formula, symmetry, case, theory, remark, result
α-Al2O3, R-3c, "Ge on Al's site next to Zn on Al's site, charge -1, spin 1/2, about C3 symmetry, nucleus: O with 4 Al at 1.83 to 2.00 Å, 4.24 Å from the atom with the most spin, mean of 3 alike", HSE06 hybrid DFT, this charge is never the stable one, isotropic ¹⁷O hyperfine coupling a -6.23 MHz; axial ¹⁷O hyperfine coupling b (A∥ = a + 2b) -0.78 MHz; quadrupole coupling eQVzz/h of ¹⁷O 2.19 MHz; field-gradient asymmetry η 0.80; net spin on the atom (in its Voronoi cell) 0.005 electrons; net s spin on the atom (in its PAW sphere) 0.001 electrons
magnesium monoxide (MgO), Fm-3m, "pair made of B substituting for Mg and Li substituting for Mg (B_Mg–Li_Mg), charge -1, spin 1/2, about Cs symmetry, nucleus: O with 6 Mg at 2.04 to 2.12 Å, 4.16 Å from the atom with the most spin, mean of 2 alike", DD-PBE0 on HSE06 geometries, -, isotropic ¹⁷O hyperfine coupling a -4.76 MHz; axial ¹⁷O hyperfine coupling b (A∥ = a + 2b) -0.33 MHz; quadrupole coupling eQVzz/h of ¹⁷O -0.22 MHz; net spin on the atom (in its Voronoi cell) 0.002 electrons
cubic yttrium(III) oxide, -, "pair made of the Y vacancy and an interstitial H atom (V_Y–H_i), charge -1, spin 1/2, on the Y site with 6 O at a mean 2.28 Å, about C1 symmetry, nucleus: O with 3 Y at 2.29 to 2.39 Å, with the most spin", DD-PBE0 on HSE06 geometries, this charge is never the stable one, isotropic ¹⁷O hyperfine coupling a -43.5 MHz; axial ¹⁷O hyperfine coupling b (A∥ = a + 2b) -129 MHz; quadrupole coupling eQVzz/h of ¹⁷O -15.5 MHz; net spin on the atom (in its Voronoi cell) 0.894 electrons
monoclinic HfO2, P21/c, "C on O's site next to Sn on Hf's site, charge -1, spin 1/2, on the O site with 4 Hf at a mean 2.20 Å, about C1 symmetry, nucleus: O with 4 Hf at 2.14 to 2.23 Å, 2.73 Å from the atom with the most spin", r2SCAN on HSE06 geometries, this charge is never the stable one; in a test radical the isotropic part was over 25% off the all-electron value, isotropic ¹⁷O hyperfine coupling a -8.36 MHz; axial ¹⁷O hyperfine coupling b (A∥ = a + 2b) -4.15 MHz
alpha-gallium mononitride, -, "pair made of Fe substituting for Ga and O substituting for N (Fe_Ga–O_N), charge +1, spin 5/2, about Cs symmetry, nucleus: O with 3 Ga at 2.02 to 2.04 Å and 1 Fe at 2.03 Å, part of the defect, 2.03 Å from the atom with the most spin", r2SCAN on HSE06 geometries, in a test radical the isotropic part was over 25% off the all-electron value, isotropic ¹⁷O hyperfine coupling a -12.3 MHz; axial ¹⁷O hyperfine coupling b (A∥ = a + 2b) -2.22 MHz
baddeleyite (zirconium oxide), -, "W substituting for Zr (W_Zr), charge +1, spin 1/2, about C1 symmetry, nucleus: O with 1 W at 2.04 Å and 3 Zr at 2.19 to 2.33 Å, 2.04 Å from the atom with the most spin", HSE06 hybrid DFT, -, isotropic ¹⁷O hyperfine coupling a 1.10 MHz; axial ¹⁷O hyperfine coupling b (A∥ = a + 2b) -3.53 MHz; quadrupole coupling eQVzz/h of ¹⁷O -2.33 MHz; field-gradient asymmetry η 0.86; net spin on the atom (in its Voronoi cell) 0.024 electrons; net p spin on the atom (in its PAW sphere) 0.002 electrons
hafnium zirconate (HfZrO4), Pc, "pair made of Mg substituting for Hf and the O vacancy (Mg_Hf–V_O), polar orthorhombic phase, Hf and Zr in alternate (001) planes, charge -1, spin 1/2, on the O site with 2 Hf and 1 Zr at a mean 2.11 Å, about C1 symmetry, nucleus: O with 1 Hf at 2.07 Å and 2 Zr at 2.07 to 2.17 Å, 4.21 Å from the atom with the most spin", r2SCAN on HSE06 geometries, in a test radical the isotropic part was over 25% off the all-electron value, isotropic ¹⁷O hyperfine coupling a -14.7 MHz; axial ¹⁷O hyperfine coupling b (A∥ = a + 2b) -2.12 MHz
β-gallia, -, "pair made of S substituting for O and the O vacancy (S_O–V_O), charge +1, spin 1/2, on the O site with 3 Ga at a mean 1.91 Å and the O site with 3 Ga at a mean 1.91 Å, about C1 symmetry, nucleus: O with 4 Ga at 1.92 to 2.08 Å, 4.23 Å from the atom with the most spin", HSE06 hybrid DFT, this charge is never the stable one, isotropic ¹⁷O hyperfine coupling a -29.7 MHz; axial ¹⁷O hyperfine coupling b (A∥ = a + 2b) -3.21 MHz; quadrupole coupling eQVzz/h of ¹⁷O -2.68 MHz; field-gradient asymmetry η 0.78; net spin on the atom (in its Voronoi cell) 0.024 electrons; net s spin on the atom (in its PAW sphere) 0.003 electrons
α-quartz silicon(IV) oxide, -, "pair made of S substituting for O and an interstitial F atom (S_O–F_i), charge 0, spin 1/2, about C1 symmetry, nucleus: O with 2 Si at 1.60 to 1.61 Å, 2.65 Å from the atom with the most spin", HSE06 hybrid DFT, -, isotropic ¹⁷O hyperfine coupling a -49.0 MHz; axial ¹⁷O hyperfine coupling b (A∥ = a + 2b) -9.26 MHz; quadrupole coupling eQVzz/h of ¹⁷O -5.54 MHz; field-gradient asymmetry η 0.16; net spin on the atom (in its Voronoi cell) 0.063 electrons; net s spin on the atom (in its PAW sphere) 0.006 electrons
rutile TiO2, P42/mnm, "Mg on Ti's site next to interstitial H, charge 0, spin 1/2, about C1 symmetry, nucleus: O with 3 Ti at 1.95 to 1.97 Å, 2.73 Å from the atom with the most spin", HSE06 hybrid DFT, this charge is never the stable one, isotropic ¹⁷O hyperfine coupling a -7.22 MHz; axial ¹⁷O hyperfine coupling b (A∥ = a + 2b) -5.10 MHz; quadrupole coupling eQVzz/h of ¹⁷O 1.87 MHz; field-gradient asymmetry η 0.73; net spin on the atom (in its Voronoi cell) 0.028 electrons; net s spin on the atom (in its PAW sphere) 0.001 electrons
rutile SnO2, P42/mnm, "Cr on Sn's site, charge +2, spin 1, about C2v symmetry, nucleus: O with 1 Cr at 1.88 Å and 2 Sn at 2.13 to 2.16 Å, 1.88 Å from the atom with the most spin, mean of 4 alike", DD-PBE0 on HSE06 geometries, -, isotropic ¹⁷O hyperfine coupling a 1.67 MHz; axial ¹⁷O hyperfine coupling b (A∥ = a + 2b) -2.18 MHz; net spin on the atom (in its Voronoi cell) -0.017 electrons
tetragonal strontium titanium oxide, I4/mcm, "Ir substituting for Ti (Ir_Ti), charge +2, spin 3/2, about C1 symmetry, nucleus: O with 1 Ir at 1.89 Å, 1 Ti at 2.13 Å and 2 Sr at 2.72 to 2.76 Å, 1.89 Å from the atom with the most spin", r2SCAN on HSE06 geometries, some of the distortion may be the host's own; in a test radical the isotropic part was over 25% off the all-electron value, isotropic ¹⁷O hyperfine coupling a -9.03 MHz; axial ¹⁷O hyperfine coupling b (A∥ = a + 2b) 6.27 MHz
rutile germanium oxide, P42/mnm, "Hg substituting for Ge (Hg_Ge), charge +1, spin 1/2, about D2h symmetry, nucleus: O with 2 Ge at 1.83 Å and 1 Hg at 2.08 Å, 2.08 Å from the atom with the most spin, mean of 2 alike", DD-PBE0 on HSE06 geometries, -, isotropic ¹⁷O hyperfine coupling a -88.9 MHz; axial ¹⁷O hyperfine coupling b (A∥ = a + 2b) -39.8 MHz; quadrupole coupling eQVzz/h of ¹⁷O 9.37 MHz; net spin on the atom (in its Voronoi cell) 0.229 electrons
hexagonal lanthanum(III) oxide, P-3m1, "pair made of Al substituting for La and interstitial O (Al_La–O_i), charge +1, spin 1/2, about C1 symmetry, nucleus: O with 1 Al at 1.83 Å and 3 La at 2.49 to 2.58 Å, 2.4 Å from the atom with the most spin", r2SCAN on HSE06 geometries, in a test radical the isotropic part was over 25% off the all-electron value, isotropic ¹⁷O hyperfine coupling a -29.9 MHz; axial ¹⁷O hyperfine coupling b (A∥ = a + 2b) -22.5 MHz